First-principles data

Compound & Space group & Theory & Magnetic moment per atom [μ_B/atom] \\
\hline
LuFeGa & Ama2 & r2SCAN meta-GGA & 0.00 \\
TaW$_6$Ge & I4/mcm & r2SCAN meta-GGA & 0.00 \\
Fe$_3$Nb$_3$SbTe$_3$ & R3m & r²SCAN+rVV10 & 0.00 \\
Lu$_2$MnGa$_6$ & Fm$\bar{3}$m & DFT (PBE) & 0.24 \\